* Ga3CuIr4 (I4/mmm), neutral Ga-on-Cu antisite defect, calculated in a cell of 32 atoms: r²SCAN mean outward relaxation of the nearest neighbours around the defect -0.011 Å, maximum displacement of a host atom from its unrelaxed position 0.054 Å
* Al2PdPt2MnTi2 (P-4m2), neutral Pt-on-Pd antisite defect, 32-site supercell, all Δμ = 0 relative to the elemental phases: r²SCAN (remark: doubtful: it includes the strain energy of another functional's geometry) ΔE_f -0.34 eV
* Au2MnMg, slab cut parallel to the (110) plane, thickness ~9 Å, Zn replacing the outermost Mg atoms: r²SCAN (remark: doubtful) DOS near E_F (about ±0.2 eV) 0.399 states/eV per atom, spin polarisation in the vicinity of the Fermi level -12.22 %
* CdZn4Se3Te2 (Imm2), (010) surface, 8.4 Å film: HSE VBM depth below vacuum 5.59 eV
* Pt4Cu2Al9 (P-1), Ag substituting for Cu, 1 in 4: HSE ΔE_sub 0.60 eV
* SnGaAuZr (Pmmm), neutral Au-on-Zr antisite defect, calculated in a cell of 32 atoms: GGA-PBEsol DOS near E_F (about ±0.4 eV) 0.435 states/eV per atom
* Pb2Mg2Se3Te (P1), (010) surface, 10.4-Å-thick slab: HSE (remark: doubtful: the cell's symmetry or starting geometry may have kept it from a lower structure) calculated E_g^dir 1.613 eV
* CaLaSi2 (Cmcm), (001) surface, 6.6 Å film: GAM DOS near E_F (about ±0.2 eV) 0.474 states/eV per atom
* ilmenite-type ZnSnO3 (R-3), Rh substituting for Zn, 1 in 8: r²SCAN length of lattice vector a 5.321 Å, unit-cell edge length c 14.07 Å, relative variation of the volume per atom 0.862 %
* Y4PdAg2Ga (R-3m), (10-10) surface, 7.2 Å film: HSE DOS near E_F (about ±0.2 eV) 0.527 states/eV per atom
* Ti2Zr2C3 (C2/m), (010) surface, 6.5-Å-thick slab: vdW-DF3-opt1 (remark: doubtful: it includes the strain energy of another functional's geometry) surface energy γ 3.16 J/m2
* Al2IrTi (I-4m2), (100) surface, 9.7-Å-thick slab: vdW-DF-cx vacuum work function 4.09 eV